First-principles data

crystal	space group	system	method	oxygen-17 quadrupole coupling constant (QCC) [MHz]	net spin within the atom's Voronoi cell [electrons]
monoclinic HfO2	P21/c	Ag on Hf's site, charge -2, spin 1/2, about C1 symmetry, nucleus: O with 3 Hf at 2.08 to 2.20 Å and 1 Ag at 2.13 Å, 2.13 Å from the atom with the most spin	r2SCAN on HSE06 geometries	-1.37	0.079
HfZrO4	Pc	W on Hf's site next to Y on Hf's site, polar orthorhombic phase, Hf and Zr in alternate (001) planes, charge -1, spin 1, about C1 symmetry, nucleus: O with 1 W at 2.10 Å, 2 Zr at 2.17 to 2.25 Å and 1 Hf at 2.23 Å, 2.1 Å from the atom with the most spin	r2SCAN on HSE06 geometries	1.53	0.062